Calculated properties

We ran r²SCAN on RbMn₆Ge₂ in P4/mmm and found that its bulk modulus B is 30 GPa.